Calculated properties

HSE gives a C dopant on an O site in Ba$_2$ScIrO$_6$ (space group Fm$\bar{3}$m, #225) (1 in every 18 substituted) a density of states within about 0.4 eV of the Fermi energy of 0.022 states/eV per atom, a spin polarization around the Fermi energy of -83.41 %, a net spin magnetization integrated over the cell of 4 μB and a maximum site-projected spin moment of 1.000 μB. GGA-PBEsol gives a Ga dopant on an Al site (10-fold site) in ScV$_4$Al$_8$ (space group I4/mmm, #139) (1 in every 16 substituted) (remark: doubtful: it relaxed to a cell whose proportions differ from the given one's by over 8%) a density of states within about 0.4 eV of the Fermi energy of 0.706 states/eV per atom. HSE predicts that Fe substituting for Si in HfNi2Si2 (space group I4/mmm) (1 in 10) has a density of states within about 0.4 eV of the Fermi energy of 0.337 states/eV per atom, a spin polarization around the Fermi energy of -8.88 %, a net spin magnetization integrated over the cell of 6.818 μB and a maximum site-projected spin moment of 3.269 μB. GGA-PBEsol gives Al6N3P2As (space group Pm) a density of states within about 0.4 eV of the Fermi energy of 0.056 states/eV per atom. MS0 gives TaNbNi$_{10}$ (space group P$\bar{1}$, #2) a density of states within about 0.4 eV of the Fermi energy of 0.925 states/eV per atom. GGA-PBEsol gives neutral antisite Pd on the Ir sublattice (Pd_{Ir}) in tetragonal IrPdNi2Si2 (space group P4mm, #99) (24-atom cell) a density of states within about 0.4 eV of the Fermi energy of 0.318 states/eV per atom. r²SCAN gives a neutral Ag antisite on the Au site in Au$_3$Ag$_7$Sn (space group P3m1, #156) (supercell of 33 atoms) a density of states within about 0.4 eV of the Fermi energy of 0.277 states/eV per atom. r²SCAN gives a neutral Ni vacancy (12-fold site) in Ni$_5$Si$_2$ (space group Cccm, #66) (supercell of 28 atoms) a density of states within about 0.4 eV of the Fermi energy of 0.547 states/eV per atom. r²SCAN gives IrPdSi (space group F$\bar{4}$3m, #216) a density of states within about 0.4 eV of the Fermi energy of 0.361 states/eV per atom. r2SCAN+SOC gives a Ta dopant on a Nb site (3-fold site) in Nb$_2$CuCS$_2$ (space group P3m1, #156) (1 in every 8 substituted) a density of states within about 0.4 eV of the Fermi energy of 0.259 states/eV per atom. HSE predicts that a Ti dopant on an Y site (site 1 of 2) in Y$_6$AsN$_2$S$_2$ (space group C2/m, #12) (1 in every 24 substituted) has a density of states within about 0.4 eV of the Fermi energy of 0.338 states/eV per atom. v2-sregTM gives a neutral Sn antisite on the Ni site (next to 6 Sn and 3 Y) in YNiSn (space group P31m, #157) (supercell of 27 atoms) a density of states within about 0.4 eV of the Fermi energy of 0.417 states/eV per atom.